| formula | symmetry | system | theory | remark | result |
|---|---|---|---|---|---|
| monoclinic zirconium(IV) oxide | - | complex formed by Mg at the Zr position and Cl at the O position, charge -2, spin 1/2, on the O site with 3 Zr at a mean 2.09 Å, about C1 symmetry, nucleus: O with 4 Zr at 2.12 to 2.29 Å, 2.12 Å from the atom with the most spin | r2SCAN on HSE06 geometries | in a test radical the isotropic part was over 25% off the all-electron value | ¹⁷O Fermi contact term -3.17 MHz; A_dip(¹⁷O) (A∥ = A_iso + 2A_dip) -6.12 MHz |
| baddeleyite-type hafnium(IV) oxide | - | complex formed by Ti at the Hf position and S at the O position, charge -2, spin 1, on the O site with 3 Hf at a mean 2.08 Å, about C1 symmetry, nucleus: O with 3 Hf at 2.09 to 2.21 Å and 1 Ti at 2.16 Å, 2.16 Å from the atom with the most spin | HSE06 | - | ¹⁷O Fermi contact term 1.20 MHz; A_dip(¹⁷O) (A∥ = A_iso + 2A_dip) -1.45 MHz; ¹⁷O quadrupole coupling constant 0.31 MHz; asymmetry parameter of the electric-field-gradient (EFG) tensor 0.54; Voronoi spin population of the atom 0.048 electrons; p-projected spin magnetization within the atom's PAW sphere 0.006 electrons |
| magnesium monoxide | - | complex formed by an O vacancy and Sc at the Mg position, charge 0, spin 1/2, about C2v symmetry, nucleus: O with 5 Mg at 2.03 to 2.14 Å and 1 Sc at 2.21 Å, 2.21 Å from the atom with the most spin, mean of 2 alike | DD-PBE0 on HSE06 geometries | - | ¹⁷O Fermi contact term -7.72 MHz; A_dip(¹⁷O) (A∥ = A_iso + 2A_dip) -5.54 MHz; ¹⁷O quadrupole coupling constant -0.75 MHz; Voronoi spin population of the atom 0.045 electrons |
| alpha-quartz SiO2 | P3221 | Tc on Si's site, charge +1, spin 1, about C2 symmetry, nucleus: O with 1 Si at 1.66 Å and 1 Tc at 1.80 Å, 1.8 Å from the atom with the most spin, mean of 2 alike | PBEsol on HSE06 geometries | - | ¹⁷O Fermi contact term -3.63 MHz; A_dip(¹⁷O) (A∥ = A_iso + 2A_dip) 5.88 MHz; ¹⁷O quadrupole coupling constant -4.58 MHz; Voronoi spin population of the atom 0.147 electrons |
| rutile GeO2 | P42/mnm | Al on Ge's site next to a vacancy of O, charge 0, spin 1/2, about C2v symmetry, nucleus: O with 3 Ge at 1.88 to 1.90 Å, 1.9 Å from the atom with the most spin, mean of 4 alike | r2SCAN on HSE06 geometries | this charge is never the stable one; in a test radical the isotropic part was over 25% off the all-electron value | ¹⁷O Fermi contact term -49.0 MHz; A_dip(¹⁷O) (A∥ = A_iso + 2A_dip) -5.07 MHz |
| hafnium zirconate | Pc, #7 | complex formed by Sr at the Hf position and C at the O position, polar orthorhombic phase, Hf and Zr in alternate (001) planes, charge +1, spin 1/2, on the O site with 2 Hf and 2 Zr at a mean 2.19 Å, about C1 symmetry, nucleus: O with 1 C at 1.39 Å, 2 Hf at 2.18 to 2.34 Å and 1 Zr at 2.31 Å, 1.39 Å from the atom with the most spin | HSE06 | this charge is never the stable one | ¹⁷O Fermi contact term -10.8 MHz; A_dip(¹⁷O) (A∥ = A_iso + 2A_dip) -14.7 MHz; ¹⁷O quadrupole coupling constant -6.69 MHz; asymmetry parameter of the electric-field-gradient (EFG) tensor 0.35; Voronoi spin population of the atom 0.086 electrons; PAW-sphere s spin population of the atom 0.001 electrons |
| zircon-type hafnium(IV) silicate | - | complex formed by Ti at the Hf position and Al at the Si position, charge 0, spin 1/2, about Cs symmetry, nucleus: O with 1 Si at 1.63 Å, 1 Hf at 2.10 Å and 1 Ti at 2.26 Å, 2.7 Å from the atom with the most spin, mean of 2 alike | HSE06 | - | ¹⁷O Fermi contact term -4.25 MHz; A_dip(¹⁷O) (A∥ = A_iso + 2A_dip) -4.14 MHz; ¹⁷O quadrupole coupling constant 3.00 MHz; asymmetry parameter of the electric-field-gradient (EFG) tensor 0.61; Voronoi spin population of the atom 0.021 electrons; PAW-sphere s spin population of the atom 0.001 electrons |
| A-type lanthanum sesquioxide | - | Sb at the La position, charge -1, spin 1/2, about Cs symmetry, nucleus: O with 1 Sb at 2.16 Å and 3 La at 2.34 to 2.48 Å, 2.16 Å from the atom with the most spin, mean of 2 alike | HSE06 | this charge is never the stable one | ¹⁷O Fermi contact term -26.9 MHz; A_dip(¹⁷O) (A∥ = A_iso + 2A_dip) -12.6 MHz; ¹⁷O quadrupole coupling constant -2.50 MHz; asymmetry parameter of the electric-field-gradient (EFG) tensor 0.41; Voronoi spin population of the atom 0.092 electrons; PAW-sphere s spin population of the atom 0.003 electrons |
| beta-Ga2O3 | C2/m | Be on Ga's site next to a vacancy of O, charge 0, spin 1/2, on the Ga site with 4 O at a mean 1.84 Å and the O site with 3 Ga at a mean 1.91 Å, about Cs symmetry, nucleus: O with 3 Ga at 1.83 to 1.93 Å, 1.93 Å from the atom with the most spin, mean of 2 alike | DD-PBE0 on HSE06 geometries | this charge is never the stable one | ¹⁷O Fermi contact term -57.6 MHz; A_dip(¹⁷O) (A∥ = A_iso + 2A_dip) -3.45 MHz; ¹⁷O quadrupole coupling constant 6.83 MHz; Voronoi spin population of the atom 0.034 electrons |
| zinc monoxide | - | complex formed by a Zn vacancy and S at the O position, charge -1, spin 1/2, about Cs symmetry, nucleus: O with 4 Zn at 1.96 to 1.98 Å, 3.48 Å from the atom with the most spin, mean of 2 alike | r2SCAN on HSE06 geometries | this charge is never the stable one; in a test radical the isotropic part was over 25% off the all-electron value | ¹⁷O Fermi contact term -2.52 MHz; A_dip(¹⁷O) (A∥ = A_iso + 2A_dip) -2.77 MHz |
| corundum (aluminum(III) oxide) | - | complex formed by an interstitial Cu atom and La at the Al position, charge +3, spin 1, about C1 symmetry, nucleus: O with 1 Cu at 1.87 Å, 3 Al at 1.89 to 2.11 Å and 1 La at 2.53 Å, 1.87 Å from the atom with the most spin | PBEsol on HSE06 geometries | - | ¹⁷O Fermi contact term -13.8 MHz; A_dip(¹⁷O) (A∥ = A_iso + 2A_dip) -16.8 MHz; ¹⁷O quadrupole coupling constant -3.74 MHz; Voronoi spin population of the atom 0.194 electrons |
| cubic Y2O3 | Ia-3 | Ca on Y's site next to Ge on Y's site, charge +1, spin 1/2, on the Y site with 6 O at a mean 2.28 Å and the Y site with 6 O at a mean 2.28 Å, about C1 symmetry, nucleus: O with 2 Y at 2.23 to 2.29 Å and 1 Ca at 2.38 Å, with the most spin | DD-PBE0 on HSE06 geometries | - | ¹⁷O Fermi contact term -42.0 MHz; A_dip(¹⁷O) (A∥ = A_iso + 2A_dip) -127 MHz; ¹⁷O quadrupole coupling constant -15.7 MHz; Voronoi spin population of the atom 0.872 electrons |